{"compound": "TaNbCo4Al6", "space_group": "I4/mmm", "method": "OFR2", "calculated E_gap [eV]": 0.00}
{"compound": "LaNi5Al2", "space_group": "I4/mmm", "method": "PBEsol+SOC", "calculated E_gap [eV]": 0.00}
{"compound": "HfSn3S6Se2", "space_group": "R-3m", "method": "LDA", "calculated E_gap [eV]": 0.38}
{"compound": "Ga7As5Sb2", "space_group": "I-4m2", "system": "lattice fixed to that of Al7As5Sb2", "method": "LDA", "calculated E_gap [eV]": 0.00}
{"compound": "MgS", "space_group": "I-4m2", "system": "lattice fixed to that of MnS", "method": "v2-sregTM", "calculated E_gap [eV]": 3.65}
{"compound": "ZrMoTe4", "space_group": "Pmmn", "method": "rVV10", "calculated E_gap [eV]": 0.00}
{"compound": "Zr3S2Se4", "space_group": "P-3m1", "method": "HSE06+D3(BJ)", "calculated E_gap [eV]": 1.04}
{"compound": "Rb2Sb2STeSe2", "space_group": "P1", "method": "r2SCAN", "calculated E_gap [eV]": 1.56}
{"compound": "ZnTe", "space_group": "R3m", "method": "DSH", "calculated E_gap [eV]": 2.68, "experiment": "ZnTe (phase not stated): band gap = 2.26 eV (300 K, direct; zincblende and wurtzite not distinguished)"}
{"compound": "HfTiVN3", "space_group": "P3m1", "system": "+1.6% biaxial strain in the (0001) plane", "method": "HSE06", "calculated E_gap [eV]": 0.00}
{"compound": "Y3Pt2CuAl3", "space_group": "P-62m", "method": "r2SCAN", "calculated E_gap [eV]": 0.00}
{"compound": "Al", "space_group": "Cmcm", "method": "rVV10", "calculated E_gap [eV]": 0.00, "experiment": "Al (Fm-3m): band gap = 0 eV (a metal, no gap)"}
{"compound": "HfZr2Ni", "space_group": "P4/mmm", "system": "on the lattice of HfZr2Pd", "method": "HISS", "calculated E_gap [eV]": 0.00}
{"compound": "Sn3O4", "space_group": "Pbam", "system": "lattice fixed to that of Pb3O4", "method": "HSE06", "calculated E_gap [eV]": 1.51, "experiment": "Sn3O4 (phase not stated): optical gap = 2.62 eV (hydrothermally grown microspheres)"}
{"compound": "LaZnGa3", "space_group": "I-4m2", "method": "HSE06", "calculated E_gap [eV]": 0.00}
{"compound": "FrLaO2", "space_group": "P6_3/mmc", "method": "HSE06", "calculated E_gap [eV]": 4.13}